DFT results

CuSb$_{2}$GaS$_{5}$ in P3m1, No. 156 by r2SCAN+D3(BJ) → calculated band gap 0.00 eV
MoTaS$_{2}$Se$_{2}$ in P$\bar{6}$m2, No. 187 by rSCAN → calculated band gap 0.00 eV
RbSbO2 in C2/c by PBEsol → calculated band gap 2.12 eV
MoSnS$_{2}$Te$_{2}$ in P$\bar{6}$m2, No. 187, at 1.5 GPa by LDA → calculated band gap 0.00 eV